Computed values

compound, symmetry, method, remark, result, experiment
HfCrSb₂, P-3m1, SevenNet-l3i5 (machine-learned potential), not the ground state, atomic volume 22.3 Å3/atom, -
HfCrN2, Pmm2, PET-OMat-S (machine-learned potential), -, B0 230 GPa, -
Ba4Se3S, Pm-3m, LAK, -, atomic volume 36.9 Å3/atom, -
inverse spinel MgGa2O4, Imma, HSE06@PBE, -, computed VBM–CBM gap 4.39 eV, -
PtAu, R-3m, r2SCAN, -, computed VBM–CBM gap 0.00 eV, "Au0.5Pt0.5 (alloy): band gap 0 eV (metallic, no gap)"
ordered Ge₁.₅Si₁.₅N₄, C2, PET-MAD-S 1.6 (machine-learned potential), -, enthalpy of formation -0.67 eV atom⁻¹, -
Cs2BrCl, P4/mmm, PBE0@PBE, -, computed VBM–CBM gap 6.82 eV, -
CuFePt₂F₁₂, P-1, PBEsol, -, atomic volume 12.2 Å3/atom, -